Calculated properties

compound	space group	case	theory	remark	result
Al2 Cu4 Sc1 Ti1	P4/mmm, #123	-	r²SCAN	-	unit-cell parameter a 4.283 angstrom; c 6.086 angstrom
BaPtSi3	I4mm	(100) surface, 8.8 Å film	r²SCAN	-	surface energy per unit area 0.86 J m-2
KH2MnPO5	Pmn21	-	PBEsol+DMFT	not the ground state	largest long-lived d-shell local moment in the paramagnetic state 4.870 μB; maximum short-time (τ = 0) d-shell moment 4.883 μB
Cu1 F6 Ni1 Sr1	C2, #5	(100) facet, thickness t = 5.4 Å	HSE06	-	surface energy per unit area 0.39 J m-2
Fe1 O4 Sn1 Zn1	Imma, #74	neutral interstitial hydrogen, 28-atom supercell	GGA-PBEsol	-	near-Fermi-level density of states (DOS, window half-width ≈ 0.4 eV) 0.259 states/eV per atom; near-E_F spin polarization -84.23 %; total spin moment per cell 15.67 μB; largest local magnetic moment (spin contribution) 3.434 μB
Ag1 Eu1 P1	P63/mmc, #194	neutral europium monovacancy, 24-atom supercell	r²SCAN	doubtful	near-Fermi-level density of states (DOS, window half-width ≈ 0.4 eV) 2.073 states/eV per atom
BaSrPBr	R3m	-	MS0	doubtful	m_h* (harmonic average over directions) 1.960 m₀
FeCo2PtNi4	P4/mmm	-	r²SCAN	-	near-Fermi-level density of states (DOS, window half-width ≈ 0.4 eV) 0.725 states/eV per atom; near-E_F spin polarization -63.02 %; largest local magnetic moment (spin contribution) 3.150 μB
C6 Ta3 Ti2 V1	P-1, #2	substitutional niobium on the tantalum site (site 2 of 2), site fraction 1/6	r2SCAN+rVV10+SOC	-	near-Fermi-level density of states (DOS, window half-width ≈ 0.4 eV) 0.341 states/eV per atom
Cr3Si-type Mo3Al	-	substitutional palladium on the aluminum site, site fraction 1/8	PET-OMAD-S (machine-learned potential)	-	energy of substitution 1.12 eV
Ag1 Ga2 Pd2 Sc1	P-3m1, #164	-	r2SCAN+D3(BJ)	-	E_f -0.64 eV/atom
Ba2 Cu1 O3	Immm, #71	substitutional hafnium on the copper site, site fraction 1/5	rev-vdW-DF2	-	near-Fermi-level density of states (DOS, window half-width ≈ 0.4 eV) 0.105 states/eV per atom